Formula & Case & Method & Remark & per-molecule reaction energy ΔE$_r$ (from the uncoated surface and gaseous reactant, ΔE$_r$ < 0 favorable) [eV] \\
\hline
clean Cu(100) & ordered monolayer of the thiol C11H24S (R-SH → RS* + ½ H2, R = undecyl), molecules packed at 3.94 per nm², 1 to a cell & BEEF-vdW on rev-vdW-DF2 geometries & not checked against measurements; without the metal adatoms that real thiolates bind & -1.71 \\
bare α-Al2O3(0001) & ordered monolayer of the carboxylic acid C13H26O2 (R-COOH → RCOO* + H*, R = dodecyl, H* on a surface anion), 5.11 molecules per nm², 1 per cell & r2SCAN+rVV10 on rev-vdW-DF2 geometries & not checked against measurements & -3.18 \\